zinc-blende GaAs, H–vacancy defect pair (Hᵢ–V_As), q = +1, S = 1/2, approximate Cs symmetry
functional: HSE06
remark: this charge is never the stable one
total arsenic spin population: 0.28 electrons
total gallium spin population: 0.62 electrons
total hydrogen spin population: 0.10 electrons